Simulation summary

amorphous In-Ga-Zn oxide (In:Ga:Zn = 1:3:6), Zn atom (bonded to 4 O; 2.96 Å from the defect) at interstitial H (charge -1; as a hydroxyl; nearest metals Ga at 2.3 Å, Zn at 2.3 Å, Zn at 2.6 Å, Zn at 2.7 Å and Zn at 2.8 Å); r²SCAN (remark: such values missed their lab check; a learned potential made the glass; metals trap two of the electrons, and in HSE06 such forms are almost never as stable as charge +1; the sign means little, as η is near 1); C_Q(⁶⁷Zn) -14.7 MHz; electric field gradient asymmetry parameter 0.94
alpha-cristobalite SiO2 (101) surface carrying 4.9 × 10¹⁴ single silanols/cm², band of the bend of OH bonded to Ru and Si (one mode per cell) at the reacting site before the step O-Ru(C5H5)* + HCOOH → O-Ru(O2CH)* + CpH (earlier: RuCp2 binds at O-H and loses Cp as CpH), cell area 1.6 nm²; GGA-PBEsol (remark: not checked against measurements; rough, from few k-points); total in-plane IR intensity per cell (both components added) 340 km/mol
m-ZrO2, scandium–fluorine defect pair (Sc_Zr–F_O), charge +1, spin 1/2, on the O site with 3 Zr at a mean 2.09 Å, about C1 symmetry, nucleus: O with 3 Zr at 2.05 to 2.17 Å, 2.74 Å from the atom with the most spin; r2SCAN on HSE06 geometries; nuclear quadrupole coupling constant of ¹⁷O 0.94 MHz; Voronoi spin population of the atom 0.061 electrons
BN [F-43m], Mg on B's site next to a vacancy of B, charge -1, spin 1/2, about C1 symmetry, nucleus: B with 4 N at 1.50 to 1.58 Å, 1.53 Å from the atom with the most spin; HSE (remark: the ground state is unsure; in a test radical the isotropic part was over 25% off the all-electron value); boron-11 hyperfine tensor eigenvalue closest to zero -11.7 MHz; principal ¹¹B hyperfine coupling constant with the second-largest absolute value -18.8 MHz; principal ¹¹B hyperfine coupling constant with the largest absolute value -19.8 MHz; core-polarization correction to the ¹¹B Fermi-contact hyperfine coupling 1.87 MHz
HfSiO4 [I4_1/amd], nickel incorporated on the hafnium sublattice, global-minimum configuration found for each charge state; HSE (remark: the supercell may bias an open shell's anisotropy; not checked against measurements); (0/-1) charge transition level above the VBM at -1.5% hydrostatic volume change 0.948 eV; (0/-1) charge transition level above the VBM at +1.5% hydrostatic volume change 1.178 eV; (0/-1) charge transition level above the VBM at -2% biaxial strain in the (001) plane 0.996 eV; (0/-1) charge transition level above the VBM at +2% biaxial strain in the (001) plane 1.148 eV; thermodynamic transition level (0/-1) relative to the valence band maximum, uniaxial stress along [100] giving -1% strain, energetically preferred orientation 1.055 eV; thermodynamic transition level (0/-1) relative to the valence band maximum, uniaxial stress along [100] giving +1% strain, energetically preferred orientation 1.090 eV
SiO2/Si(001), O atom (bonded to 2 Si at 1.63 Å with an angle of 129°; 2.8 Å from the defect's centre; 2.1 Å into the amorphous SiO2 from the interface) at an O dangling bond (backed by one Si) with added OH (charge 0; 3.0 Å into the amorphous SiO2 from the interface) in a stack; HSE06 ΔSCF (remark: atoms' shifts narrowly missed their lab check; one small model of the interface); XPS binding-energy shift of O 1s from the same atom's defect-free value -0.22 eV
crystalline GaAlAs2 (P-4m2) with 3.4×10²⁰ cm⁻³ of O impurities at 1.56% As-site occupancy, ordered alloy, periodic array of neutral dopants, at the undoped r2SCAN lattice, site symmetry mm2, no spin-orbit coupling; TASK on r2SCAN geometries (remark: not checked against measurements; another form is close in energy, and other methods may prefer it); spin magnetic moment per dopant atom 1 μ_B; magnetic moment of the oxygen atom 0.03 μ_B; magnetic moment on the atoms neighboring O 0.34 μ_B
amorphous In-Zn oxide (In:Zn = 5:1), In atom (with a share of the trapped electrons; neighbours O at 2.10, 2.17 and 2.23 Å; nearest metal Zn at 2.71 Å; 3.84 Å from the defect) at interstitial H (charge -1; as a hydroxyl; nearest metals Zn at 2.4 Å, Zn at 2.4 Å, Zn at 2.5 Å, In at 2.5 Å and In at 3.1 Å); LAK ΔSCF on r2SCAN geometries (remark: not checked against measurements; a learned potential made the glass; metals trap two of the electrons, and in HSE06 such forms are almost never as stable as charge +1; includes a lasting rearrangement of the glass; without the cell's charged background, about 0.2 eV higher per unit of positive charge); ΔEB(In 3d) with respect to the pristine-film In average -0.08 eV